DFT (r2SCAN) predicts that Sc<sub>3</sub>Ru<sub>2</sub>Si<sub>4</sub> in C2/m has an unscreened Drude plasma frequency ħω_p of 2.93 eV, a minimum Drude plasma frequency over polarization directions of 2.13 eV, a lowest plasmon excitation energy of 17.92 eV, a percentage of solar radiation absorbed by an opaque slab of 48 %, a luminous transmittance T<sub>lum</sub> for a 10 nm thin film of 26 % and a hyperbolic spectral bandwidth Δ(ħω) of 0.00 eV.
DFT (r2SCAN) gives MnP-type RhSb an unscreened Drude plasma frequency ħω_p of 3.58 eV, a minimum Drude plasma frequency over polarization directions of 3.37 eV, a lowest plasmon excitation energy of 19.89 eV, a percentage of solar radiation absorbed by an opaque slab of 50 %, a luminous transmittance T<sub>lum</sub> for a 10 nm thin film of 25 % and a hyperbolic spectral bandwidth Δ(ħω) of 0.00 eV.
DFT (r2SCAN) gives HfNiAs in Pnma an unscreened Drude plasma frequency ħω_p of 2.87 eV, a minimum Drude plasma frequency over polarization directions of 2.50 eV, a lowest plasmon excitation energy of 20.28 eV, a percentage of solar radiation absorbed by an opaque slab of 49 %, a luminous transmittance T<sub>lum</sub> for a 10 nm thin film of 25 % and a hyperbolic spectral bandwidth Δ(ħω) of 0.00 eV.
DFT (r2SCAN) predicts that Hf<sub>6</sub>ZrNb in Amm2 has an unscreened Drude plasma frequency ħω_p of 2.84 eV, a minimum Drude plasma frequency over polarization directions of 2.48 eV, a lowest plasmon excitation energy of 17.21 eV, a −ε′/ε″ (633 nm) of 0.23, a percentage of solar radiation absorbed by an opaque slab of 38 % and a luminous transmittance T<sub>lum</sub> for a 10 nm thin film of 22 %.
DFT (r2SCAN) gives CaNiRuB<sub>2</sub> in I-4m2 an unscreened Drude plasma frequency ħω_p of 2.03 eV, a minimum Drude plasma frequency over polarization directions of 0.71 eV, a lowest plasmon excitation energy of 7.02 eV, a percentage of solar radiation absorbed by an opaque slab of 50 %, a luminous transmittance T<sub>lum</sub> for a 10 nm thin film of 34 % and a hyperbolic spectral bandwidth Δ(ħω) of 0.00 eV.
DFT (r2SCAN) gives ZrFe<sub>2</sub>P<sub>2</sub> in P-3m1 an unscreened Drude plasma frequency ħω_p of 2.62 eV, a lowest plasmon excitation energy of 20.11 eV, a percentage of solar radiation absorbed by an opaque slab of 48 %, a luminous transmittance T<sub>lum</sub> for a 10 nm thin film of 31 % and a ⟨ε<sub>2</sub>^inter⟩ (800–2500 nm) of 33.
DFT (r2SCAN) gives Sc5S7 in C2/m an unscreened Drude plasma frequency ħω_p of 2.05 eV, a minimum Drude plasma frequency over polarization directions of 0.87 eV, a lowest plasmon excitation energy of 19.52 eV, a percentage of solar radiation absorbed by an opaque slab of 74 %, a luminous transmittance T<sub>lum</sub> for a 10 nm thin film of 80 % and a hyperbolic spectral bandwidth Δ(ħω) of 0.41 eV.
DFT (r2SCAN) predicts that ZrTiZnIn in P4mm has an unscreened Drude plasma frequency ħω_p of 3.69 eV, a minimum Drude plasma frequency over polarization directions of 2.51 eV, a lowest plasmon excitation energy of 14.39 eV, a percentage of solar radiation absorbed by an opaque slab of 45 %, a luminous transmittance T<sub>lum</sub> for a 10 nm thin film of 28 % and a hyperbolic spectral bandwidth Δ(ħω) of 0.00 eV.
DFT (r2SCAN) predicts that LaYC<sub>3</sub> in I2<sub>1</sub>3 has an unscreened Drude plasma frequency ħω_p of 1.39 eV, a lowest plasmon excitation energy of 13.60 eV, a −ε′/ε″ (633 nm) of 1.0, a percentage of solar radiation absorbed by an opaque slab of 45 %, a luminous transmittance T<sub>lum</sub> for a 10 nm thin film of 59 % and a ⟨ε<sub>2</sub>^inter⟩ (800–2500 nm) of 40.
DFT (r2SCAN) predicts that Mg<sub>2</sub>PdCu in P4/mmm has an unscreened Drude plasma frequency ħω_p of 7.84 eV, a minimum Drude plasma frequency over polarization directions of 7.75 eV, a lowest plasmon excitation energy of 8.25 eV, a −ε′/ε″ (633 nm) of 2.0, a percentage of solar radiation absorbed by an opaque slab of 19 % and a luminous transmittance T<sub>lum</sub> for a 10 nm thin film of 39 %.
DFT (r2SCAN) gives BaPd4In4 in I4/m an unscreened Drude plasma frequency ħω_p of 4.61 eV, a minimum Drude plasma frequency over polarization directions of 3.80 eV, a lowest plasmon excitation energy of 9.67 eV, a −ε′/ε″ (633 nm) of 0.61, a percentage of solar radiation absorbed by an opaque slab of 39 % and a luminous transmittance T<sub>lum</sub> for a 10 nm thin film of 47 %.
DFT (r2SCAN) predicts that YZrGe<sub>4</sub> in Amm2 has an unscreened Drude plasma frequency ħω_p of 3.96 eV, a minimum Drude plasma frequency over polarization directions of 2.17 eV, a lowest plasmon excitation energy of 16.60 eV, a percentage of solar radiation absorbed by an opaque slab of 42 %, a luminous transmittance T<sub>lum</sub> for a 10 nm thin film of 24 % and a hyperbolic spectral bandwidth Δ(ħω) of 0.00 eV.
DFT (r2SCAN) gives Ti<sub>2</sub>TaC<sub>3</sub> in Pnma an unscreened Drude plasma frequency ħω_p of 5.28 eV, a minimum Drude plasma frequency over polarization directions of 5.11 eV, a lowest plasmon excitation energy of 23.35 eV, a percentage of solar radiation absorbed by an opaque slab of 50 %, a luminous transmittance T<sub>lum</sub> for a 10 nm thin film of 35 % and a hyperbolic spectral bandwidth Δ(ħω) of 0.00 eV.
r2SCAN+U gives RaLa<sub>2</sub>Mn<sub>2</sub>O<sub>7</sub> in I4/mmm an unscreened Drude plasma frequency ħω_p of 2.21 eV, a minimum Drude plasma frequency over polarization directions of 0.29 eV, a percentage of solar radiation absorbed by an opaque slab of 76 %, a luminous transmittance T<sub>lum</sub> for a 10 nm thin film of 85 %, a hyperbolic spectral bandwidth Δ(ħω) of 0.60 eV and a ⟨ε<sub>2</sub>^inter⟩ (800–2500 nm) of 5.1.
DFT (r2SCAN) gives RhAu<sub>2</sub>In<sub>2</sub>Bi<sub>2</sub> in C2/m an unscreened Drude plasma frequency ħω_p of 4.43 eV, a minimum Drude plasma frequency over polarization directions of 3.72 eV, a lowest plasmon excitation energy of 10.30 eV, a −ε′/ε″ (633 nm) of 0.18, a percentage of solar radiation absorbed by an opaque slab of 34 % and a luminous transmittance T<sub>lum</sub> for a 10 nm thin film of 17 %.
DFT (r2SCAN) predicts that La<sub>2</sub>Mg<sub>2</sub>Co in P4/mmm has an unscreened Drude plasma frequency ħω_p of 3.61 eV, a minimum Drude plasma frequency over polarization directions of 3.13 eV, a lowest plasmon excitation energy of 11.46 eV, a −ε′/ε″ (633 nm) of 0.63, a percentage of solar radiation absorbed by an opaque slab of 37 % and a luminous transmittance T<sub>lum</sub> for a 10 nm thin film of 36 %.
DFT (r2SCAN) predicts that D019 Co3Pt in P63/mmc has an unscreened Drude plasma frequency ħω_p of 5.72 eV, a minimum Drude plasma frequency over polarization directions of 5.42 eV, a −ε′/ε″ (633 nm) of 0.33, a percentage of solar radiation absorbed by an opaque slab of 31 %, a luminous transmittance T<sub>lum</sub> for a 10 nm thin film of 12 % and a hyperbolic spectral bandwidth Δ(ħω) of 0.00 eV.
DFT (r2SCAN) predicts that TiIrPtGa in I-4m2 has an unscreened Drude plasma frequency ħω_p of 2.28 eV, a minimum Drude plasma frequency over polarization directions of 1.58 eV, a lowest plasmon excitation energy of 14.06 eV, a percentage of solar radiation absorbed by an opaque slab of 45 %, a luminous transmittance T<sub>lum</sub> for a 10 nm thin film of 17 % and a hyperbolic spectral bandwidth Δ(ħω) of 0.00 eV.
DFT (r2SCAN) predicts that Ti<sub>3</sub>GaN in P4/mbm has an unscreened Drude plasma frequency ħω_p of 2.44 eV, a minimum Drude plasma frequency over polarization directions of 2.30 eV, a lowest plasmon excitation energy of 16.24 eV, a percentage of solar radiation absorbed by an opaque slab of 47 %, a luminous transmittance T<sub>lum</sub> for a 10 nm thin film of 23 % and a hyperbolic spectral bandwidth Δ(ħω) of 0.00 eV.
DFT (r2SCAN) predicts that Hf<sub>3</sub>PtCu<sub>2</sub>Zn<sub>3</sub> in P-62m has an unscreened Drude plasma frequency ħω_p of 3.51 eV, a minimum Drude plasma frequency over polarization directions of 2.29 eV, a lowest plasmon excitation energy of 13.88 eV, a percentage of solar radiation absorbed by an opaque slab of 43 %, a luminous transmittance T<sub>lum</sub> for a 10 nm thin film of 17 % and a hyperbolic spectral bandwidth Δ(ħω) of 0.00 eV.
DFT (r2SCAN) predicts that PdCu<sub>5</sub>Zn<sub>4</sub> in C2/m has an unscreened Drude plasma frequency ħω_p of 7.87 eV, a minimum Drude plasma frequency over polarization directions of 7.40 eV, a lowest plasmon excitation energy of 10.96 eV, a −ε′/ε″ (633 nm) of 2.2, a percentage of solar radiation absorbed by an opaque slab of 20 % and a luminous transmittance T<sub>lum</sub> for a 10 nm thin film of 43 %.
DFT (r2SCAN) gives TaNiB<sub>3</sub> in Cmcm an unscreened Drude plasma frequency ħω_p of 3.87 eV, a minimum Drude plasma frequency over polarization directions of 3.61 eV, a lowest plasmon excitation energy of 23.88 eV, a percentage of solar radiation absorbed by an opaque slab of 43 %, a luminous transmittance T<sub>lum</sub> for a 10 nm thin film of 20 % and a hyperbolic spectral bandwidth Δ(ħω) of 0.00 eV.
DFT (r2SCAN) predicts that In<sub>3</sub>SeS<sub>3</sub> in I-43m has an unscreened Drude plasma frequency ħω_p of 3.03 eV, a lowest plasmon excitation energy of 1.25 eV, an above-plasmon transparency window width of 1.07 eV, a percentage of solar radiation absorbed by an opaque slab of 67 %, a luminous transmittance T<sub>lum</sub> for a 10 nm thin film of 78 % and a ⟨ε<sub>2</sub>^inter⟩ (800–2500 nm) of 3.3.
DFT (r2SCAN) predicts that La<sub>5</sub>Ni<sub>6</sub>Al<sub>11</sub> in Cmmm has an unscreened Drude plasma frequency ħω_p of 2.30 eV, a minimum Drude plasma frequency over polarization directions of 1.51 eV, a lowest plasmon excitation energy of 13.85 eV, a −ε′/ε″ (633 nm) of 0.08, a percentage of solar radiation absorbed by an opaque slab of 40 % and a luminous transmittance T<sub>lum</sub> for a 10 nm thin film of 19 %.